Calculated properties

PET-OMAD-S (machine-learned potential) gives Ag2 Ge1 Hg1 S4 in I-4, no. 82 a bulk modulus K of 62 GPa.
GGA-PBEsol predicts that the Cu2 La2 O5 (100) surface in C2/m, no. 12 (6.1 Å film) (remark: doubtful) has an E_vac − EF of 4.46 eV.